Simulation summary

With harmonic transition-state theory on RPBE//rev-vdW-DF2, we obtain for Rh(acac)(CO)2* → Rh(acac)(CO)* + CO* on Rh(211) with 5.6 Al per nm² preadsorbed (1.78 nm² cell, acac: acetylacetonate) (remark: may be too fast, as any rise to the separated fragments isn't counted) a common logarithm of the reaction probability per molecule striking the surface from the gas at 300 °C of 0.0.
With harmonic transition-state theory on optB88-vdW//rev-vdW-DF2, we obtain for the reaction Ir(MeCp)(chd)* → Ir(cyclo[C(CH2)CHCHCHCH])(chd)* + H* on Ir(211) precovered with 5.5 H per nm² (1.82 nm² cell, chd: 1,3-cyclohexadiene) (remark: the same calculation in rev-vdW-DF2 missed its lab check on clean surfaces' barriers; may be too fast, as any rise to the separated fragments isn't counted) a log10 of the unblocked reaction probability per gas-surface encounter at 300 °C (no blocking by the layer) of 0.0.
With harmonic transition-state theory on r²SCAN+rVV10//rev-vdW-DF2, we obtain for CH3CH(CH3)OH* → CH3CH(CH3)O* + H* on ethylbenzene-precovered Ru(0001) (1.3 molecules/nm²) (1.59 nm² cell, PhEt: ethylbenzene) (remark: the same calculation in rev-vdW-DF2 missed its lab check on clean surfaces' barriers; any barrier to entering the layer is left out; may be too fast, as any rise to the separated fragments isn't counted) a log10 of the unblocked reaction probability per gas-surface encounter at 300 °C (no blocking by the layer) of -0.1.
Calculations on the decomposition of surface-bound MoCl5 to surface-bound MoCl4 and Cl on Mo(321) with 16.2 coadsorbed B atoms per nm² (cell cross-section 1.11 nm^2) with harmonic transition-state theory on r²SCAN+rVV10//rev-vdW-DF2 (remark: the same calculation in rev-vdW-DF2 missed its lab check on clean surfaces' barriers; the search may have missed a lower arrangement of the layer; may be too fast, as any rise to the separated fragments isn't counted) yield a common logarithm of the reaction probability per molecule striking the surface from the gas at 300 °C of 0.0.
With harmonic transition-state theory on rev-vdW-DF2, we obtain for Al(C2H5)3* → Al(C2H5)2* + C2H5* on Al-terminated Al3Ti(110) with 5.0 C2H5 nm⁻² preadsorbed (cell cross-section 1.4 nm^2) (remark: this method missed its lab check on clean surfaces' barriers; the layer rearranges into a higher form than its reference, and a lower one may exist; may be too fast, as any rise to the separated fragments isn't counted; further bonds break past the saddle) a log10 of the unblocked reaction probability per gas-surface encounter at 300 °C (no blocking by the layer) of -15.4.
With harmonic transition-state theory on r²SCAN+rVV10//rev-vdW-DF2, we obtain for cleavage of TaF5* into TaF4* + F* on an Al3Ta(110) slab terminated by Al and pre-covered by 7.2 CH3 per nm² (cell cross-section 1.4 nm^2) (remark: the same calculation in rev-vdW-DF2 missed its lab check on clean surfaces' barriers; the layer has a lower arrangement that the search missed; the saddle has no imaginary mode on a rigid slab; the layer rearranges into a lower form than its reference; any barrier to entering the layer is left out; may be too fast, as any rise to the separated fragments isn't counted) a log10 of the unblocked reaction probability per gas-surface encounter at 300 °C (no blocking by the layer) of 0.0.
Calculations on the reaction AlI3* → AlI2* + I* on Al-terminated γ-TiAl(110) precovered with 4.4 N(CH3)2 per nm² (1.37 nm² cell) with harmonic transition-state theory on rev-vdW-DF2 (remark: this method missed its lab check on clean surfaces' barriers; the saddle has no imaginary mode on a rigid slab; the layer rearranges into a higher form than its reference, and a lower one may exist; any barrier to entering the layer is left out; may be too fast, as any rise to the separated fragments isn't counted) yield a log10 of the unblocked reaction probability per gas-surface encounter at 300 °C (no blocking by the layer) of -8.3.
Calculations on SiH3N(CH3)2(ads) → SiH2N(CH3)2(ads) + H(ads) over Cp-precovered (1.9 per nm²) Ni/Si-terminated NiSi(111) (cell cross-section 1.54 nm^2) with harmonic transition-state theory on optB88-vdW//rev-vdW-DF2 (remark: the same calculation in rev-vdW-DF2 missed its lab check on clean surfaces' barriers; the saddle has no imaginary mode on a rigid slab; any barrier to entering the layer is left out; the saddle is mainly another motion than the bond's breaking; may be too fast, as any rise to the separated fragments isn't counted) yield a log10 of the unblocked reaction probability per gas-surface encounter at 300 °C (no blocking by the layer) of -0.2.
With harmonic transition-state theory on rev-vdW-DF2, we obtain for the reaction Cu(P(CH3)3)(Cp)* → Cu(cyclo[CCHCHCHCH])(P(CH3)3)* + H* on Al-terminated θ-CuAl2(001) precovered with 21.9 Cu per nm² (cell cross-section 1.83 nm^2) (remark: this method missed its lab check on clean surfaces' barriers; the layer has a lower arrangement that the search missed; the surface itself rearranges; the layer is metastable; may be too fast, as any rise to the separated fragments isn't counted) a common logarithm of the reaction probability per molecule striking the surface from the gas at 300 °C of 0.0.